Calculated properties

Task: estimate the DFT-r2SCAN result for tetragonal CeNi9Si4 in I4/mcm, No. 140.
Answer: net magnetization 0.00 μB per atom